Relaxed structures from a DFT study of Sb on S's site in Ge4Se3S (P-1)

They can include metastable forms and reference structures, such as a clean host or a free molecule. Learned potentials proposed many of the starting structures, and made any amorphous part.

A periodic cell (Ge32S7SbSe24, charge -1), relaxed in r2SCAN+rVV10 with forces of up to 0.11 eV/Å left:
64
Lattice="-11.7588 0.0165 -0.0215 3.5389 -2.9523 -10.8487 -3.7098 -11.5476 0.0072" pbc="T T T"
Ge -11.746 -13.428 -9.592
Ge -6.957 -7.618 -9.592
Ge -5.869 -13.46 -9.531
Ge -9.326 -10.541 -9.479
Ge -1.06 -7.679 -9.523
Ge -4.544 -4.825 -9.488
Ge 1.388 -4.812 -9.467
Ge -3.425 -10.582 -9.441
Se -8.363 -13.818 -9.239
Se -2.477 -13.821 -9.233
Se -5.946 -10.936 -9.218
Se -0.078 -10.913 -9.246
Se -3.559 -8.058 -9.205
Se -9.467 -8.016 -9.244
Se -1.13 -5.154 -9.249
Se -7.026 -5.132 -9.234
S -8.856 -10.91 -7.096
S -2.971 -10.942 -7.063
Se -6.524 -7.981 -7.068
S -4.058 -5.17 -7.099
S -9.99 -5.13 -7.107
Se -7.607 -2.152 -7.086
Se -0.65 -7.99 -7.012
Se -1.719 -2.243 -7.033
Ge -2.91 -13.351 -6.72
Ge -8.804 -13.321 -6.747
Ge -12.345 -10.535 -6.738
Ge -6.476 -10.506 -6.742
Ge -4.022 -7.554 -6.71
Ge -9.895 -7.533 -6.736
Ge -1.665 -4.79 -6.732
Ge -7.648 -4.656 -6.537
Ge -12.661 -12.547 -4.206
Ge 0.272 -4.055 -4.189
Ge -3.112 -1.154 -4.158
Ge -4.372 -9.754 -4.136
Ge -10.208 -9.727 -4.133
Ge -2.081 -6.944 -4.11
Ge -5.523 -3.912 -4.073
Ge -7.98 -6.872 -4.048
Sb -8.834 -3.674 -3.984
Se -4.294 -12.289 -3.84
Se -10.142 -12.241 -3.835
S -7.853 -9.332 -3.783
S -2.009 -9.332 -3.76
Se -11.345 -6.556 -3.839
Se -5.473 -6.453 -3.831
S -3.103 -3.544 -3.788
Se -11.881 -3.595 -1.706
Se -9.405 -0.656 -1.697
Se -10.78 -9.357 -1.644
Se -4.907 -9.344 -1.65
Se -2.517 -6.423 -1.623
Se -5.92 -3.586 -1.561
Se -3.522 -0.683 -1.648
Se -8.35 -6.521 -1.54
Ge -13.301 -9.694 -1.404
Ge -7.415 -9.702 -1.418
Ge -2.641 -3.876 -1.419
Ge -10.871 -6.839 -1.315
Ge -4.999 -6.819 -1.324
Ge -8.434 -3.966 -1.302
Ge -6.016 -1.052 -1.31
Ge -0.127 -1.099 -1.329

A periodic cell (Ge32S7SbSe24, charge +1), relaxed in r2SCAN+rVV10:
64
Lattice="-11.7588 0.0165 -0.0215 3.5389 -2.9523 -10.8487 -3.7098 -11.5476 0.0072" pbc="T T T"
Ge -11.781 -13.417 -9.574
Ge -5.9 -13.419 -9.536
Ge -9.318 -10.57 -9.465
Ge -6.953 -7.653 -9.523
Ge -1.058 -7.655 -9.494
Ge -4.563 -4.805 -9.458
Ge 1.322 -4.786 -9.467
Ge -3.43 -10.578 -9.398
Se -8.404 -13.81 -9.271
Se -0.086 -10.906 -9.266
Se -9.449 -8.034 -9.268
Se -7.075 -5.131 -9.3
Se -2.516 -13.802 -9.236
Se -5.967 -10.89 -9.189
Se -1.191 -5.121 -9.221
Se -3.545 -8.048 -9.149
S -8.89 -10.931 -7.084
S -9.97 -5.133 -7.117
S -4.142 -5.123 -7.081
Se -7.629 -2.198 -7.081
S -2.968 -10.938 -7.035
Se -6.559 -7.951 -7.019
Se -0.625 -7.979 -6.999
Se -1.762 -2.204 -7.034
Ge -8.805 -13.346 -6.768
Ge -12.333 -10.529 -6.762
Ge -9.876 -7.552 -6.752
Ge -7.59 -4.742 -6.803
Ge -2.938 -13.348 -6.722
Ge -6.517 -10.511 -6.713
Ge -4.055 -7.52 -6.677
Ge -1.738 -4.736 -6.725
Ge 0.36 -4.147 -4.358
Ge -12.591 -12.573 -4.31
Ge -4.372 -9.754 -4.18
Ge -2.028 -6.995 -4.184
Ge -3.156 -1.134 -4.169
Ge -10.207 -9.696 -4.138
Se -4.334 -12.287 -3.896
Ge -7.961 -6.796 -3.914
Ge -5.583 -3.901 -3.911
Se -10.127 -12.229 -3.806
S -1.991 -9.378 -3.818
S -7.859 -9.256 -3.797
Se -11.279 -6.601 -3.843
Se -5.464 -6.414 -3.797
Sb -8.783 -3.684 -3.789
S -3.151 -3.546 -3.842
Se -11.81 -3.598 -1.84
Se -9.431 -0.723 -1.769
Se -4.891 -9.34 -1.68
Se -2.46 -6.454 -1.684
Se -10.797 -9.358 -1.635
Se -3.54 -0.657 -1.645
Ge -13.311 -9.749 -1.472
Ge -2.56 -3.918 -1.504
Ge -7.404 -9.667 -1.422
Se -8.315 -6.548 -1.425
Se -5.861 -3.563 -1.427
Ge -0.149 -1.115 -1.427
Ge -10.874 -6.84 -1.293
Ge -4.932 -6.841 -1.278
Ge -6.024 -0.998 -1.264
Ge -8.335 -4.034 -1.106

A periodic cell (Ge32S7SbSe24, atomic moments summing to 0.6 μB), relaxed in r2SCAN+rVV10:
64
Lattice="-11.7588 0.0165 -0.0215 3.5389 -2.9523 -10.8487 -3.7098 -11.5476 0.0072" pbc="T T T"
Ge -11.766 -13.421 -9.588
Ge -6.949 -7.645 -9.555
Ge -5.883 -13.43 -9.537
Ge -9.328 -10.561 -9.47
Ge -1.062 -7.659 -9.508
Ge -4.546 -4.815 -9.476
Ge 1.35 -4.803 -9.458
Ge -3.429 -10.573 -9.42
Se -8.382 -13.816 -9.262
Se -0.086 -10.911 -9.261
Se -9.449 -8.029 -9.257
Se -7.05 -5.129 -9.29
Se -2.494 -13.816 -9.228
Se -5.957 -10.903 -9.203
Se -3.552 -8.045 -9.171
Se -1.163 -5.131 -9.225
S -8.881 -10.921 -7.085
S -9.966 -5.136 -7.102
S -4.117 -5.133 -7.089
Se -7.621 -2.193 -7.088
S -2.974 -10.932 -7.046
Se -6.563 -7.969 -7.042
Se -0.645 -7.987 -6.999
Se -1.746 -2.219 -7.03
Ge -8.809 -13.337 -6.756
Ge -12.345 -10.53 -6.752
Ge -2.933 -13.341 -6.713
Ge -6.506 -10.514 -6.723
Ge -9.892 -7.551 -6.739
Ge -4.063 -7.524 -6.687
Ge -1.717 -4.75 -6.716
Ge -7.589 -4.723 -6.738
Ge -12.617 -12.567 -4.27
Ge 0.327 -4.103 -4.296
Ge -4.377 -9.749 -4.159
Ge -10.21 -9.714 -4.123
Ge -2.041 -6.978 -4.15
Ge -3.133 -1.141 -4.146
Ge -7.974 -6.83 -3.978
Ge -5.552 -3.887 -3.993
Se -4.309 -12.277 -3.871
Sb -8.787 -3.701 -3.875
Se -10.129 -12.236 -3.815
S -2.001 -9.369 -3.792
S -7.858 -9.303 -3.783
Se -11.301 -6.574 -3.843
Se -5.468 -6.414 -3.822
S -3.11 -3.541 -3.817
Se -11.836 -3.599 -1.798
Se -4.896 -9.339 -1.66
Se -2.492 -6.434 -1.662
Se -9.427 -0.698 -1.749
Se -10.785 -9.362 -1.624
Se -3.539 -0.677 -1.628
Se -8.33 -6.536 -1.47
Ge -2.589 -3.89 -1.464
Se -5.882 -3.574 -1.48
Ge -13.305 -9.728 -1.438
Ge -7.408 -9.685 -1.418
Ge -0.146 -1.112 -1.387
Ge -10.865 -6.84 -1.302
Ge -4.969 -6.825 -1.31
Ge -6.03 -1.031 -1.281
Ge -8.376 -3.998 -1.194

A periodic cell (Ge72S17SbSe54, atomic moments summing to 0.6 μB), relaxed in r2SCAN+rVV10:
144
Lattice="7.2487 8.5952 -10.8559 7.1351 8.7137 10.8612 10.3895 -8.62 10.8881" pbc="T T T"
S 5.489 6.379 -7.087
Se 7.836 9.324 -7.033
Ge 7.87 6.765 -6.736
Ge 10.361 9.728 -6.713
Ge 13.424 4.623 -4.09
Ge 12.356 10.398 -4.08
Ge 7.512 4.684 -3.966
Ge 9.969 7.626 -3.962
Sb 6.658 7.876 -3.86
Se 4.173 4.957 -3.816
Se 10.029 5.087 -3.799
S 12.409 7.985 -3.755
Se 4.687 2.147 -1.604
Se 10.574 2.17 -1.613
Se 12.988 5.075 -1.593
Se 11.931 10.864 -1.581
Se 7.144 4.971 -1.465
Se 9.606 7.943 -1.468
Ge 2.161 1.821 -1.405
Ge 8.045 1.818 -1.397
Ge 13.924 1.834 -1.396
Ge 12.881 7.617 -1.395
Ge 11.782 13.404 -1.403
Ge 4.592 4.675 -1.298
Ge 10.491 4.694 -1.303
Ge 9.428 10.514 -1.296
Ge 7.123 7.494 -1.214
Ge 6.061 1.044 1.384
Ge 11.941 1.034 1.386
Ge 17.805 1.047 1.355
Ge 10.891 6.797 1.42
Ge 16.741 6.823 1.386
Ge 15.654 12.584 1.387
Ge 8.52 3.878 1.499
Ge 14.388 3.903 1.474
Ge 13.299 9.668 1.475
Se 15.551 15.123 1.632
Se 3.554 0.676 1.659
Se 9.436 0.664 1.661
Se 15.304 0.67 1.652
Se 5.982 3.576 1.701
Se 11.86 3.571 1.694
Se 17.733 3.577 1.654
Se 8.393 6.411 1.716
Se 14.24 6.44 1.671
Se 10.775 9.338 1.701
Se 16.641 9.358 1.685
Se 13.146 12.208 1.659
S 4.118 -2.216 3.826
S 9.995 -2.248 3.82
S 14.832 3.538 3.838
S 3.053 3.555 3.811
S 7.849 9.316 3.812
S 13.74 9.317 3.843
Se 6.472 0.701 3.882
Se 12.351 0.693 3.882
S 8.951 3.519 3.862
Se 5.397 6.492 3.858
Se 11.29 6.47 3.914
Se 17.158 6.495 3.882
Se 10.173 12.26 3.857
Se 16.048 12.269 3.892
Ge 14.877 1.111 4.15
Ge 12.695 12.667 4.138
Ge 18.569 12.673 4.148
Ge 12.392 -1.862 4.154
Ge 6.503 -1.847 4.159
Ge 9.002 1.092 4.155
Ge 5.433 3.937 4.175
Ge 11.335 3.913 4.184
Ge 17.216 3.924 4.162
Ge 7.912 6.9 4.191
Ge 13.815 6.889 4.166
Ge 10.229 9.709 4.172
Ge 16.116 9.712 4.174
Ge 14.402 -1.156 6.631
Ge 16.928 1.946 6.7
Ge 13.462 4.751 6.75
Ge 12.055 -4.034 6.778
Ge 8.643 -1.012 6.758
Ge 10.988 1.781 6.754
Ge 7.59 4.758 6.758
Ge 19.37 4.764 6.772
Ge 9.91 7.56 6.77
Ge 15.769 7.57 6.781
Ge 21.656 7.571 6.786
Ge 12.375 10.521 6.764
Ge 18.244 10.529 6.761
Se 8.693 -3.569 7.039
Se 7.634 2.21 7.045
Se 13.516 2.192 7.011
Se 12.431 7.964 7.05
Se 18.298 7.984 7.048
S 11.024 -0.645 7.072
Se 19.441 2.237 7.078
S 9.971 5.135 7.093
S 15.834 5.158 7.1
S 21.739 5.154 7.118
S 14.737 10.921 7.109
S 20.624 10.913 7.1
Se 14.024 -0.692 9.144
Se 9.2 -6.436 9.247
Se 8.157 -0.66 9.25
Se 10.567 2.234 9.25
Se 16.428 2.247 9.204
Se 7.057 5.114 9.241
Se 12.928 5.077 9.238
Se 11.62 -3.543 9.263
Se 18.804 5.114 9.25
Se 9.469 8.004 9.264
Se 15.351 7.991 9.272
Se 21.218 8.013 9.275
Ge 11.507 -0.998 9.433
Ge 9.112 -3.9 9.538
Ge 13.935 1.835 9.489
Ge 8.063 1.873 9.542
Ge 10.404 4.768 9.461
Ge 16.267 4.778 9.465
Ge 6.968 7.642 9.537
Ge 12.848 7.61 9.546
Ge 18.71 7.641 9.548
Ge 15.388 -1.789 12.244
Ge 14.273 3.987 12.236
Ge 20.157 3.973 12.24
Ge 13.013 -4.704 12.324
Ge 11.919 1.08 12.314
Ge 17.804 1.052 12.328
Ge 16.703 6.838 12.318
Ge 22.578 6.845 12.297
Ge 10.834 6.85 12.317
Se 12.881 -2.164 12.505
Se 15.28 0.737 12.526
Se 11.77 3.617 12.513
Se 17.654 3.591 12.503
Se 14.173 6.52 12.535
Se 20.055 6.509 12.513
S 12.363 0.721 14.683
Se 14.683 3.649 14.737
Ge 12.43 -1.702 15.003
Ge 14.744 1.098 15.015
Ge 17.21 4.048 15.001
Ge 16.864 1.912 17.627
Se 16.928 -0.633 17.923
S 19.242 2.273 17.976

A periodic cell (Ge72S17SbSe54, charge -1), relaxed in r2SCAN+rVV10:
144
Lattice="7.2487 8.5952 -10.8559 7.1351 8.7137 10.8612 10.3895 -8.62 10.8881" pbc="T T T"
S 5.438 6.398 -7.065
Ge 10.339 9.747 -6.722
Ge 7.794 6.858 -6.542
Ge 13.409 4.634 -4.085
Ge 12.356 10.396 -4.096
Ge 7.498 4.663 -4.012
Ge 9.966 7.629 -4.034
Sb 6.638 7.881 -3.948
Se 10.02 5.083 -3.811
S 12.408 7.987 -3.763
Se 4.677 2.152 -1.607
Se 10.549 2.189 -1.602
Se 12.963 5.084 -1.595
Se 11.923 10.859 -1.6
Se 7.121 5 -1.513
Se 9.559 7.947 -1.533
Ge 2.153 1.833 -1.406
Ge 8.02 1.842 -1.401
Ge 13.909 1.84 -1.395
Ge 12.828 7.634 -1.4
Ge 11.768 13.398 -1.403
Ge 4.589 4.684 -1.314
Ge 10.457 4.72 -1.313
Ge 7.035 7.556 -1.294
Ge 9.414 10.491 -1.322
Ge 17.811 1.05 1.346
Ge 11.931 1.042 1.391
Ge 6.051 1.05 1.377
Ge 10.857 6.821 1.395
Ge 16.736 6.828 1.395
Ge 15.631 12.649 1.36
Ge 8.501 3.91 1.479
Ge 14.383 3.914 1.476
Ge 13.291 9.697 1.467
Se 3.541 0.7 1.647
Se 9.42 0.678 1.668
Se 15.302 0.678 1.66
Se 5.972 3.583 1.678
Se 11.854 3.579 1.685
Se 17.72 3.591 1.652
Se 8.352 6.448 1.693
Se 14.223 6.457 1.676
Se 10.768 9.359 1.677
Se 16.637 9.363 1.663
Se 13.122 12.236 1.653
Se 15.528 15.154 1.658
S 4.125 -2.215 3.811
S 9.992 -2.225 3.835
Se 18.208 0.765 3.85
S 8.935 3.539 3.847
S 14.819 3.544 3.842
S 3.047 3.579 3.809
S 7.836 9.328 3.815
S 13.73 9.332 3.836
Se 6.457 0.708 3.881
Se 12.345 0.7 3.888
Se 5.378 6.499 3.866
Se 11.268 6.484 3.898
Se 17.132 6.496 3.896
Se 10.153 12.262 3.862
Se 16.042 12.263 3.862
Ge 12.679 12.701 4.142
Ge 12.4 -1.852 4.172
Ge 6.5 -1.848 4.151
Ge 8.986 1.112 4.161
Ge 14.878 1.117 4.161
Ge 5.428 3.948 4.158
Ge 11.323 3.928 4.175
Ge 17.207 3.921 4.178
Ge 7.895 6.913 4.178
Ge 13.795 6.909 4.169
Ge 19.653 6.902 4.166
Ge 10.219 9.715 4.158
Ge 16.12 9.723 4.154
Ge 18.553 12.681 4.153
Ge 14.365 -1.099 6.723
Ge 16.895 1.947 6.733
Ge 12.043 -4.018 6.788
Ge 8.617 -0.993 6.778
Ge 10.981 1.784 6.758
Ge 7.573 4.765 6.756
Ge 13.454 4.752 6.756
Ge 19.356 4.772 6.781
Ge 9.898 7.568 6.76
Ge 15.751 7.587 6.785
Ge 21.658 7.57 6.778
Ge 12.364 10.526 6.761
Ge 18.223 10.544 6.772
Se 8.68 -3.552 7.045
Se 7.636 2.215 7.038
Se 13.518 2.192 7.023
Se 12.421 7.972 7.048
Se 18.285 7.998 7.049
Se 14.541 -3.633 7.064
S 10.995 -0.631 7.102
Se 19.426 2.252 7.056
S 9.956 5.145 7.09
S 15.826 5.173 7.099
S 21.732 5.154 7.113
S 14.734 10.901 7.095
S 20.61 10.922 7.099
Se 13.966 -0.685 9.227
Se 16.424 2.26 9.238
Se 7.042 5.115 9.245
Se 12.92 5.093 9.248
Se 9.183 -6.432 9.256
Se 11.594 -3.535 9.272
Se 8.113 -0.658 9.265
Se 10.552 2.237 9.255
Se 18.787 5.121 9.264
Se 9.459 8.01 9.254
Se 15.336 8.011 9.28
Se 21.21 8.014 9.268
Ge 9.091 -3.898 9.549
Ge 11.448 -0.982 9.477
Ge 8.041 1.877 9.547
Ge 13.922 1.85 9.519
Ge 10.396 4.776 9.464
Ge 16.253 4.791 9.475
Ge 6.958 7.641 9.56
Ge 12.831 7.626 9.556
Ge 18.702 7.647 9.552
Ge 15.368 -1.789 12.235
Ge 14.265 3.996 12.236
Ge 20.138 3.99 12.243
Ge 12.992 -4.68 12.323
Ge 11.911 1.093 12.314
Ge 17.8 1.067 12.317
Ge 16.705 6.843 12.331
Ge 22.592 6.845 12.312
Ge 10.779 6.863 12.299
Se 12.848 -2.139 12.528
Se 15.276 0.743 12.515
Se 11.757 3.633 12.514
Se 17.63 3.617 12.524
Se 14.177 6.527 12.524
Se 20.055 6.522 12.519
S 12.354 0.731 14.686
Se 14.671 3.648 14.74
Ge 14.74 1.098 15.006
Ge 17.197 4.07 15.018
Ge 16.852 1.914 17.631
Se 16.928 -0.627 17.924
S 19.231 2.281 17.972

A periodic cell (Ge32S7SbSe24, net moment 1 μB), relaxed in HSE06:
64
Lattice="-11.7588 0.0165 -0.0215 3.5389 -2.9523 -10.8487 -3.7098 -11.5476 0.0072" pbc="T T T"
Ge -11.772 -13.41 -9.577
Ge -5.884 -13.418 -9.528
Ge -9.329 -10.562 -9.474
Ge -6.96 -7.64 -9.549
Ge -1.07 -7.648 -9.505
Ge -4.549 -4.806 -9.474
Ge 1.343 -4.797 -9.46
Ge -3.434 -10.574 -9.417
Se -0.087 -10.9 -9.256
Se -7.055 -5.124 -9.274
Se -8.379 -13.813 -9.249
Se -2.498 -13.814 -9.217
Se -5.963 -10.892 -9.201
Se -9.456 -8.033 -9.246
Se -3.559 -8.049 -9.17
Se -1.171 -5.119 -9.227
S -8.876 -10.918 -7.1
S -2.969 -10.929 -7.054
S -9.966 -5.13 -7.113
S -4.114 -5.132 -7.103
Se -7.631 -2.193 -7.081
Se -6.56 -7.97 -7.047
Se -0.647 -7.983 -7.008
Se -1.753 -2.221 -7.033
Ge -8.818 -13.326 -6.759
Ge -12.344 -10.524 -6.76
Ge -7.596 -4.728 -6.753
Ge -2.939 -13.331 -6.716
Ge -6.507 -10.514 -6.728
Ge -9.896 -7.538 -6.744
Ge -4.059 -7.517 -6.696
Ge -1.722 -4.755 -6.727
Ge -12.609 -12.568 -4.259
Ge 0.316 -4.11 -4.281
Ge -10.201 -9.714 -4.12
Ge -4.365 -9.747 -4.147
Ge -2.035 -6.981 -4.138
Ge -3.128 -1.156 -4.143
Ge -7.96 -6.84 -3.982
Ge -5.551 -3.901 -3.988
Se -4.308 -12.277 -3.867
Sb -8.808 -3.687 -3.875
Se -10.12 -12.235 -3.817
S -1.996 -9.363 -3.781
S -7.855 -9.3 -3.773
Se -11.294 -6.58 -3.836
Se -5.457 -6.427 -3.814
S -3.122 -3.552 -3.805
Se -11.826 -3.603 -1.79
Se -4.897 -9.352 -1.66
Se -2.492 -6.437 -1.659
Se -9.423 -0.699 -1.748
Se -10.785 -9.368 -1.633
Se -3.535 -0.668 -1.642
Se -8.333 -6.538 -1.485
Ge -2.581 -3.896 -1.463
Se -5.875 -3.58 -1.487
Ge -13.303 -9.732 -1.437
Ge -7.408 -9.685 -1.415
Ge -0.141 -1.115 -1.394
Ge -10.869 -6.851 -1.305
Ge -4.966 -6.838 -1.312
Ge -6.021 -1.033 -1.294
Ge -8.357 -4.017 -1.212

A periodic cell (Ge32S7SbSe24, charge -1), relaxed in HSE06:
64
Lattice="-11.7588 0.0165 -0.0215 3.5389 -2.9523 -10.8487 -3.7098 -11.5476 0.0072" pbc="T T T"
Ge -11.748 -13.426 -9.576
Ge -6.96 -7.605 -9.586
Ge -5.874 -13.447 -9.52
Ge -9.326 -10.535 -9.476
Ge -1.064 -7.671 -9.522
Ge -4.552 -4.818 -9.491
Ge 1.385 -4.81 -9.457
Ge -3.426 -10.577 -9.437
Se -1.134 -5.146 -9.256
Se -8.366 -13.815 -9.235
Se -2.477 -13.821 -9.221
Se -5.944 -10.922 -9.218
Se -0.077 -10.911 -9.248
Se -3.56 -8.054 -9.207
Se -9.465 -8.012 -9.239
Se -7.029 -5.121 -9.242
S -8.855 -10.906 -7.105
S -2.971 -10.944 -7.072
Se -6.534 -7.987 -7.074
S -4.055 -5.172 -7.117
S -9.995 -5.128 -7.104
Se -7.621 -2.145 -7.075
Se -0.664 -7.986 -7.018
Se -1.723 -2.24 -7.033
Ge -8.815 -13.311 -6.752
Ge -12.35 -10.529 -6.753
Ge -2.915 -13.346 -6.719
Ge -6.481 -10.506 -6.749
Ge -9.909 -7.527 -6.743
Ge -4.034 -7.548 -6.723
Ge -1.673 -4.788 -6.75
Ge -7.658 -4.651 -6.53
Ge -12.658 -12.54 -4.208
Ge 0.262 -4.052 -4.188
Ge -4.366 -9.758 -4.124
Ge -10.204 -9.734 -4.12
Ge -2.064 -6.952 -4.105
Ge -5.512 -3.92 -4.063
Ge -3.103 -1.163 -4.149
Ge -7.961 -6.882 -4.046
Sb -8.842 -3.667 -3.977
Se -4.285 -12.293 -3.838
Se -10.137 -12.248 -3.834
S -7.852 -9.328 -3.773
Se -11.329 -6.55 -3.838
Se -5.455 -6.458 -3.822
S -3.103 -3.55 -3.775
S -2.01 -9.334 -3.75
Se -11.872 -3.6 -1.71
Se -9.41 -0.666 -1.705
Se -10.778 -9.37 -1.639
Se -4.901 -9.353 -1.644
Se -2.514 -6.425 -1.626
Se -5.919 -3.594 -1.565
Se -3.526 -0.686 -1.649
Se -8.346 -6.52 -1.549
Ge -13.296 -9.705 -1.407
Ge -7.41 -9.706 -1.416
Ge -2.632 -3.88 -1.414
Ge -10.862 -6.85 -1.328
Ge -4.994 -6.828 -1.324
Ge -8.429 -3.973 -1.319
Ge -6.018 -1.062 -1.321
Ge -0.13 -1.104 -1.337

A periodic cell (Ge32S7SbSe24, charge +1), relaxed in HSE06:
64
Lattice="-11.7588 0.0165 -0.0215 3.5389 -2.9523 -10.8487 -3.7098 -11.5476 0.0072" pbc="T T T"
Ge -11.786 -13.413 -9.567
Ge -5.897 -13.414 -9.525
Ge -9.32 -10.565 -9.466
Ge -6.952 -7.649 -9.523
Ge -1.056 -7.645 -9.491
Ge -4.559 -4.798 -9.461
Ge 1.32 -4.779 -9.46
Ge -3.428 -10.58 -9.399
Se -8.401 -13.808 -9.266
Se -0.086 -10.902 -9.269
Se -9.442 -8.028 -9.258
Se -7.072 -5.125 -9.295
Se -2.517 -13.799 -9.227
Se -5.965 -10.886 -9.195
Se -3.54 -8.05 -9.153
Se -1.193 -5.112 -9.229
S -8.891 -10.934 -7.095
S -9.971 -5.135 -7.118
S -4.143 -5.129 -7.098
Se -7.641 -2.198 -7.074
S -2.966 -10.933 -7.043
Se -6.567 -7.955 -7.028
Se -0.633 -7.971 -6.999
Se -1.766 -2.201 -7.029
Ge -8.817 -13.341 -6.768
Ge -12.336 -10.516 -6.779
Ge -9.883 -7.546 -6.753
Ge -7.595 -4.744 -6.817
Ge -2.943 -13.337 -6.724
Ge -6.522 -10.511 -6.728
Ge -4.064 -7.518 -6.693
Ge -1.75 -4.735 -6.745
Ge 0.346 -4.152 -4.36
Ge -12.584 -12.562 -4.313
Ge -4.367 -9.753 -4.171
Ge -2.017 -7.001 -4.174
Ge -3.152 -1.141 -4.164
Ge -10.204 -9.698 -4.127
Se -4.328 -12.285 -3.895
Ge -7.951 -6.8 -3.919
Ge -5.577 -3.909 -3.897
Se -10.12 -12.233 -3.803
S -1.99 -9.38 -3.805
S -7.861 -9.245 -3.787
Se -11.269 -6.598 -3.834
Se -5.455 -6.417 -3.793
Sb -8.804 -3.669 -3.76
S -3.157 -3.551 -3.837
Se -11.801 -3.601 -1.854
Se -9.438 -0.735 -1.784
Se -4.884 -9.352 -1.675
Se -2.46 -6.456 -1.682
Se -10.793 -9.363 -1.631
Se -3.548 -0.664 -1.648
Ge -13.305 -9.758 -1.468
Ge -2.556 -3.923 -1.505
Ge -7.398 -9.675 -1.42
Se -8.317 -6.548 -1.432
Se -5.857 -3.565 -1.421
Ge -0.155 -1.118 -1.435
Ge -4.931 -6.851 -1.28
Ge -10.874 -6.846 -1.294
Ge -6.031 -0.999 -1.272
Ge -8.311 -4.055 -1.099

A periodic cell (Ge32S7SbSe24, net moment 1 μB), relaxed in DD-RSH-CAM:
64
Lattice="-11.7588 0.0165 -0.0215 3.5389 -2.9523 -10.8487 -3.7098 -11.5476 0.0072" pbc="T T T"
Ge -11.772 -13.412 -9.588
Ge -6.959 -7.642 -9.558
Ge -5.885 -13.421 -9.539
Ge -9.327 -10.564 -9.476
Ge -1.07 -7.649 -9.516
Ge -4.547 -4.81 -9.477
Ge 1.347 -4.801 -9.463
Ge -3.431 -10.576 -9.422
Se -8.384 -13.813 -9.25
Se -0.089 -10.9 -9.259
Se -7.057 -5.123 -9.282
Se -2.5 -13.814 -9.217
Se -5.964 -10.893 -9.201
Se -9.458 -8.032 -9.247
Se -3.56 -8.048 -9.168
Se -1.171 -5.118 -9.229
S -8.878 -10.919 -7.095
S -2.969 -10.927 -7.052
S -9.966 -5.129 -7.11
S -4.116 -5.131 -7.098
Se -7.635 -2.188 -7.083
Se -6.564 -7.967 -7.046
Se -0.651 -7.978 -7.008
Se -1.757 -2.218 -7.033
Ge -12.343 -10.523 -6.752
Ge -8.817 -13.327 -6.749
Ge -2.939 -13.33 -6.705
Ge -6.508 -10.514 -6.719
Ge -9.896 -7.538 -6.734
Ge -4.06 -7.516 -6.685
Ge -1.722 -4.754 -6.718
Ge -7.593 -4.728 -6.743
Ge -12.612 -12.567 -4.269
Ge 0.314 -4.109 -4.289
Ge -4.365 -9.747 -4.156
Ge -3.128 -1.156 -4.153
Ge -10.2 -9.713 -4.128
Ge -2.037 -6.982 -4.15
Ge -7.962 -6.842 -3.991
Ge -5.55 -3.898 -3.998
Se -4.305 -12.28 -3.868
Sb -8.793 -3.7 -3.885
Se -10.118 -12.238 -3.817
S -1.996 -9.364 -3.784
S -7.853 -9.303 -3.777
Se -11.293 -6.583 -3.837
Se -5.456 -6.428 -3.816
S -3.119 -3.551 -3.807
Se -11.83 -3.605 -1.788
Se -4.896 -9.352 -1.661
Se -2.488 -6.437 -1.661
Se -9.421 -0.696 -1.748
Se -10.784 -9.368 -1.631
Se -3.532 -0.671 -1.641
Se -8.328 -6.539 -1.483
Ge -2.586 -3.892 -1.458
Se -5.874 -3.581 -1.486
Ge -13.307 -9.727 -1.432
Ge -7.41 -9.683 -1.411
Ge -0.141 -1.115 -1.384
Ge -10.867 -6.848 -1.295
Ge -4.965 -6.835 -1.303
Ge -6.022 -1.033 -1.283
Ge -8.363 -4.012 -1.199

A periodic cell (Ge32S7SbSe24, charge -1), relaxed in DD-RSH-CAM:
64
Lattice="-11.7588 0.0165 -0.0215 3.5389 -2.9523 -10.8487 -3.7098 -11.5476 0.0072" pbc="T T T"
Ge -11.749 -13.427 -9.589
Ge -6.962 -7.607 -9.597
Ge -5.875 -13.448 -9.53
Ge -9.324 -10.538 -9.48
Ge -1.065 -7.672 -9.532
Ge -4.548 -4.82 -9.495
Ge 1.388 -4.813 -9.462
Ge -3.423 -10.58 -9.442
Se -0.079 -10.909 -9.251
Se -1.135 -5.145 -9.259
Se -8.37 -13.816 -9.234
Se -2.481 -13.822 -9.222
Se -5.946 -10.922 -9.219
Se -3.563 -8.054 -9.205
Se -9.469 -8.012 -9.239
Se -7.031 -5.12 -9.246
S -8.856 -10.905 -7.1
S -2.972 -10.942 -7.068
Se -6.537 -7.984 -7.076
S -4.054 -5.17 -7.114
S -9.995 -5.127 -7.103
Se -7.623 -2.142 -7.078
Se -0.668 -7.983 -7.016
Se -1.727 -2.237 -7.033
Ge -8.815 -13.31 -6.741
Ge -2.915 -13.344 -6.709
Ge -12.349 -10.529 -6.745
Ge -6.481 -10.505 -6.741
Ge -9.91 -7.525 -6.732
Ge -4.035 -7.545 -6.711
Ge -1.672 -4.788 -6.741
Ge -7.655 -4.651 -6.527
Ge -12.659 -12.534 -4.218
Ge 0.254 -4.055 -4.196
Ge -3.103 -1.165 -4.161
Ge -4.367 -9.759 -4.134
Ge -10.202 -9.732 -4.13
Ge -2.067 -6.955 -4.115
Ge -7.962 -6.881 -4.055
Ge -5.514 -3.92 -4.073
Sb -8.84 -3.672 -3.973
Se -4.282 -12.297 -3.839
Se -10.135 -12.249 -3.835
S -7.85 -9.327 -3.778
S -2.01 -9.337 -3.753
Se -11.329 -6.554 -3.839
Se -5.453 -6.46 -3.823
S -3.104 -3.552 -3.78
Se -11.872 -3.602 -1.709
Se -9.407 -0.664 -1.706
Se -3.522 -0.687 -1.652
Se -10.776 -9.371 -1.639
Se -4.9 -9.354 -1.644
Se -2.51 -6.423 -1.626
Se -5.914 -3.596 -1.562
Se -8.341 -6.523 -1.546
Ge -13.299 -9.7 -1.401
Ge -7.413 -9.704 -1.413
Ge -2.636 -3.877 -1.409
Ge -10.861 -6.849 -1.317
Ge -4.992 -6.827 -1.314
Ge -8.425 -3.975 -1.298
Ge -6.017 -1.061 -1.31
Ge -0.129 -1.104 -1.325
